zinc-blende GaP (space group F-43m), Cl on P's site, neutral, Cl relaxed off the site by HSE06 (remark: rough, as an atom is too loosely held to be harmonic) => smallest eigenvalue of the on-site force-constant matrix of Cl 1.1 eV/Å², intermediate principal on-site spring constant k_mid of chlorine 4.6 eV/Å², on-site spring constant k_max of chlorine in the direction of greatest stiffness 7.8 eV/Å²